Computed values

With GGA-PBEsol, we obtain for the hexagonal Mn<sub>3</sub>Sn(10-10) surface [P6<sub>3</sub>/mmc] (13.9 Å film) (remark: doubtful) an average DOS within approximately ±0.2 eV of the Fermi level of 1.046 states/eV per atom, a degree of spin polarisation around E<sub>F</sub> of 3.64 % and a largest atomic spin magnetic moment of 2.492 μB.
With r²SCAN, we obtain for the hexagonal MgCu<sub>2</sub>(10-10) surface [P6<sub>3</sub>/mmc] (8.5 Å film) an average DOS within approximately ±0.2 eV of the Fermi level of 0.380 states/eV per atom.
Calculations on the (110) surface of YAg2In [Fm-3m] (7.3 Å film) with HSE yield an average DOS within approximately ±0.2 eV of the Fermi level of 0.470 states/eV per atom.
With r²SCAN, we obtain for the cubic MgLa<sub>2</sub>Al(110) surface [Fm-3m] (5.4 Å film) an average DOS within approximately ±0.2 eV of the Fermi level of 1.439 states/eV per atom.
With optPBE-vdW, we obtain for the rhombohedral Ta<sub>2</sub>NbWC<sub>3</sub>(11-20) surface [R3m] (7.7 Å film) an average DOS within approximately ±0.2 eV of the Fermi level of 0.682 states/eV per atom.
Calculations on the tetragonal MoPtPdNi(110) surface [P4mm] (7.7 Å film) with HISS+SOC yield an average DOS within approximately ±0.2 eV of the Fermi level of 0.565 states/eV per atom.
With HSE, we obtain for HfZr3VN5 [I4mm] (remark: not the ground state) an average DOS within approximately ±0.2 eV of the Fermi level of 0.190 states/eV per atom, a degree of spin polarisation around E<sub>F</sub> of -14.51 % and a largest atomic spin magnetic moment of 2.116 μB.
With HSE12s, we obtain for monoclinic Ni<sub>7</sub>Zn<sub>3</sub> [C2/m] (remark: doubtful: the run may have ended in a false, metastable or unconverged electronic or spin state) an average DOS within approximately ±0.2 eV of the Fermi level of 0.263 states/eV per atom and a degree of spin polarisation around E<sub>F</sub> of -20.46 %.
Calculations on hexagonal Rh<sub>2</sub>Zn<sub>4</sub>GeSi [P-6m2] with r²SCAN yield an average DOS within approximately ±0.2 eV of the Fermi level of 0.179 states/eV per atom.
Calculations on the orthorhombic Ti<sub>5</sub>Sn(100) surface [Cmmm] (8.0 Å film) with r²SCAN yield an average DOS within approximately ±0.2 eV of the Fermi level of 1.160 states/eV per atom.
With GGA-PBEsol, we obtain for the (100) surface of CaPt3P [I4mm] (4.0 Å film) an average DOS within approximately ±0.2 eV of the Fermi level of 0.490 states/eV per atom.
With HSEsol+SOC, we obtain for the tetragonal HfZrBi(100) surface [I4mm] (11.2 Å film) an average DOS within approximately ±0.2 eV of the Fermi level of 0.674 states/eV per atom.